Simulation summary

DFT-r2SCAN predicts that Sr5Rh19P12 (space group P-62m) has a Sr 4d projected DOS at the Fermi level (states/eV per Sr atom) of 0.29, a Rh 4d projected DOS at the Fermi level (states/eV per Rh atom) of 0.78 and a P 3p projected DOS at the Fermi level (states/eV per P atom) of 0.29. DFT-r2SCAN gives Rh7In (space group Fm-3m, cubic) a Rh 4d orbital occupancy per atom of 8.2, a band center ε_4d − EF of occupied Rh states of -2.76 eV, an In 5s orbital occupancy per atom of 1.0, a band center ε_5s − EF of occupied In states of -7.33 eV, an In 5p orbital occupancy per atom of 2.1 and a band center ε_5p − EF of occupied In states of -3.97 eV. r2SCAN + SOC gives Fr2VCl5 (space group P4/mmm, tetragonal) a mL(V) with spins along the c direction of -0.005 μB and an orbital magnetic moment of vanadium with spins along the a axis of -0.031 μB. DFT-r2SCAN predicts that CaAgO2 (space group Cmmm) has a D(EF) of 0.20 per eV per atom. r2SCAN+rVV10 predicts that BaZrP (space group P4/nmm, tetragonal) has an abs(CQ) for Zr of 7.21 MHz, a maximum zirconium nuclear quadrupole resonance (NQR) frequency of 2.16 MHz, a phosphorus electric field gradient (Vzz) of 0.88 ×10²¹ V/m² and a P-site field-gradient asymmetry parameter of 0.00. r2SCAN+U gives YbCoO3 (space group Pnma) an effective density of states at the valence band edge at 300 K of 2.3e+20 cm^-3, an energy offset ΔE to the next same-spin valence band of 0.00 eV and an energy separation between the spin-up and spin-down valence-band maxima of 0.20 eV. r2SCAN+rVV10 gives AlReCl8 (space group Cmcm) an average Al Bader charge of 2.45 e, an average Re Bader charge of 1.94 e and an average Cl Bader charge of -0.55 e. DFT-r2SCAN predicts that CsH3Se2O8 (space group P21/c, monoclinic) has an elastic constant C11 of 24.1 GPa, an elastic constant C12 of 9.2 GPa, an elastic constant C13 of 5.2 GPa, an elastic constant C22 of 32.1 GPa, an elastic constant C23 of 8.1 GPa and an elastic constant C33 of 27.4 GPa. DFT-r2SCAN predicts that LaMg5 (space group Cmmm, orthorhombic) has an unscreened Drude plasma frequency ħω_p of 3.96 eV, a minimum unscreened ħω_p over polarizations of 3.52 eV, a lowest plasmon frequency of 10.73 eV, a negative of the ratio of the real to the imaginary part of the permittivity at 633 nm of 0.70, a percentage of solar radiation absorbed by an opaque slab of 32 % and a light transmittance τv of a 10 nm layer of 23 %. DFT-r2SCAN gives Rb3K(TeO3)2 (space group P-3m1, trigonal) an E above hull of 3 meV per atom, a cohesive energy per atom of 3.67 eV/atom, a crystallographic density Dx of 3.99 g/cm³ and a ΔHf (incl. SOC) of -1.609 eV/atom. DFT-r2SCAN gives CoRh2Ir (space group I4/mmm, tetragonal) an average volume per atom of 13 A^3/atom. DFT-r2SCAN gives PbCd(SeO3)2 (space group R-3, rhombohedral) a lead electric field gradient (Vzz) of 0.085 ×10²¹ V/m², a Pb-site field-gradient asymmetry parameter of 0.00, a cadmium electric field gradient (Vzz) of -2.04 ×10²¹ V/m², a Cd-site field-gradient asymmetry parameter of 0.00, a selenium electric field gradient (Vzz) of -34.1 ×10²¹ V/m² and a Se-site field-gradient asymmetry parameter of 0.00.